two-atom system of uncharged La and Os in free space, b = 0 trajectory on the lowest electronic state found, as a function of relative translational energy by scalar-relativistic r²SCAN (remark: not checked against measurements; r2SCAN's free La atom has a configuration that isn't the lowest in CCSD(T); lacks spin-orbit coupling, which matters here) -> apsis of the collision at 1 eV 1.726 Å, apsis of the collision at 3 eV 1.689 Å, apsis of the collision at 10 eV 1.596 Å, apsis of the collision at 30 eV 1.447 Å, apsis of the collision at 100 eV 1.229 Å, apsis of the collision at 300 eV 1.009 Å
two-atom system of uncharged Ne and P in free space, b = 0 trajectory on the lowest electronic state found, as a function of relative translational energy by scalar-relativistic PBE0 (remark: not checked against measurements) -> apsis of the collision at 1 eV 2.137 Å, apsis of the collision at 3 eV 1.759 Å, apsis of the collision at 10 eV 1.281 Å, apsis of the collision at 30 eV 1.014 Å, apsis of the collision at 100 eV 0.773 Å, apsis of the collision at 300 eV 0.571 Å
two-atom system of uncharged Mn and Hg in free space, b = 0 trajectory on the lowest electronic state found, as a function of relative translational energy by scalar-relativistic PBE0 (remark: not checked against measurements) -> apsis of the collision at 1000 eV 0.653 Å, apsis of the collision at 3000 eV 0.4724 Å
two-atom system of uncharged Ca and Pb in free space, b = 0 trajectory on the lowest electronic state found, as a function of relative translational energy by scalar-relativistic Hartree-Fock (remark: not checked against measurements) -> apsis of the collision at 300 eV 0.898 Å, apsis of the collision at 1000 eV 0.647 Å, apsis of the collision at 3000 eV 0.4547 Å
two-atom system of uncharged Ru and W in free space, b = 0 trajectory on the lowest electronic state found, as a function of relative translational energy by scalar-relativistic Hartree-Fock (remark: not checked against measurements; lacks spin-orbit coupling, which matters here) -> apsis of the collision at 3 eV 1.943 Å, apsis of the collision at 10 eV 1.631 Å, apsis of the collision at 30 eV 1.403 Å, apsis of the collision at 100 eV 1.162 Å
an isolated pair of neutral Sr and W atoms, lowest electronic state found, head-on collision, by centre-of-mass energy by scalar-relativistic ωB97M-V (remark: not checked against measurements; lacks spin-orbit coupling, which matters here) -> apsis of the collision at 1 eV 2.289 Å, apsis of the collision at 3 eV 2.016 Å, apsis of the collision at 10 eV 1.713 Å, apsis of the collision at 30 eV 1.468 Å, apsis of the collision at 100 eV 1.186 Å
two-atom system of uncharged C and Rb in free space, b = 0 trajectory on the lowest electronic state found, as a function of relative translational energy by scalar-relativistic r²SCAN (remark: not checked against measurements) -> apsis of the collision at 1000 eV 0.3899 Å, apsis of the collision at 3000 eV 0.2417 Å
two-atom system of uncharged S and V in free space, b = 0 trajectory on the lowest electronic state found, as a function of relative translational energy by scalar-relativistic r²SCAN (remark: not checked against measurements; r2SCAN's free V atom has a configuration that isn't the lowest in CCSD(T)) -> apsis of the collision at 1 eV 1.557 Å, apsis of the collision at 3 eV 1.503 Å, apsis of the collision at 10 eV 1.371 Å, apsis of the collision at 30 eV 1.172 Å, apsis of the collision at 100 eV 0.914 Å
an isolated pair of neutral B and Os atoms, lowest electronic state found, head-on collision, by centre-of-mass energy by scalar-relativistic PBE0 (remark: not checked against measurements) -> apsis of the collision at 1000 eV 0.4185 Å, apsis of the collision at 3000 eV 0.2738 Å
two-atom system of uncharged Tc and Cs in free space, b = 0 trajectory on the lowest electronic state found, as a function of relative translational energy by scalar-relativistic Hartree-Fock (remark: not checked against measurements) -> apsis of the collision at 3 eV 2.391 Å, apsis of the collision at 10 eV 1.902 Å, apsis of the collision at 30 eV 1.577 Å, apsis of the collision at 100 eV 1.262 Å, apsis of the collision at 300 eV 0.987 Å, apsis of the collision at 1000 eV 0.719 Å
two-atom system of uncharged K and Ir in free space, b = 0 trajectory on the lowest electronic state found, as a function of relative translational energy by scalar-relativistic ωB97M-V (remark: not checked against measurements) -> apsis of the collision at 300 eV 0.846 Å, apsis of the collision at 1000 eV 0.617 Å, apsis of the collision at 3000 eV 0.4363 Å
two-atom system of uncharged V and Lu in free space, b = 0 trajectory on the lowest electronic state found, as a function of relative translational energy by scalar-relativistic PBE0 (remark: not checked against measurements) -> apsis of the collision at 1000 eV 0.616 Å, apsis of the collision at 3000 eV 0.443 Å
two-atom system of uncharged Ca and Cd in free space, b = 0 trajectory on the lowest electronic state found, as a function of relative translational energy by scalar-relativistic PBE0 (remark: not checked against measurements) -> apsis of the collision at 1 eV 2.591 Å, apsis of the collision at 3 eV 2.197 Å, apsis of the collision at 10 eV 1.757 Å, apsis of the collision at 30 eV 1.410 Å, apsis of the collision at 100 eV 1.083 Å, apsis of the collision at 300 eV 0.825 Å
an isolated pair of neutral Cu and Bi atoms, lowest electronic state found, head-on collision, by centre-of-mass energy by scalar-relativistic Hartree-Fock (remark: not checked against measurements) -> apsis of the collision at 300 eV 0.918 Å, apsis of the collision at 1000 eV 0.676 Å, apsis of the collision at 3000 eV 0.4975 Å
an isolated pair of neutral Ag and La atoms, lowest electronic state found, head-on collision, by centre-of-mass energy by scalar-relativistic LDA (remark: not checked against measurements) -> apsis of the collision at 1000 eV 0.724 Å, apsis of the collision at 3000 eV 0.526 Å
two-atom system of uncharged F and Ca in free space, b = 0 trajectory on the lowest electronic state found, as a function of relative translational energy by scalar-relativistic MP2 (remark: not checked against measurements) -> apsis of the collision at 1000 eV 0.3718 Å, apsis of the collision at 3000 eV 0.2278 Å